We ran HISS on La4PtPd3 (Pmm2) and found that its cell volume per atom is 25.9 Å3/atom.
Experiment gives CaMg2Bi2 (Al2CaSi2 type, P-3m1) a density of 5.8 g/cm³ (direct density measurement). When CaMg2Bi2 (Fmmm) is calculated with HSE06, the length of lattice vector a is 4.475 Å, the unit-cell parameter c is 14.80 Å, the crystallographic density D$_x$ is 5.678 g/cm3, the mean nearest-neighbour distance is 3.083 Å and the average distance from Ca to its 8 nearest neighbors is 3.632 Å.
We ran PBEsol on a thin (100)-oriented layer of Ti$_2$Pt$_2$In (ca. 7 Å thick, in the ordered crystal's own setting, outermost Pt sites occupied by Pd) and found that its electronic DOS in a window of about ±0.2 eV centered on the Fermi energy is 1.132 states/eV per atom.
We ran vdW-DF-C09 on a neutral As vacancy (site 1 of 6) in monoclinic InGaAl4As6 (Cm, No. 8) (36-site supercell) and found that its total magnetization of the cell is 1 μB and its largest local spin magnetic moment μ$_{spin}$ is 0.279 μB.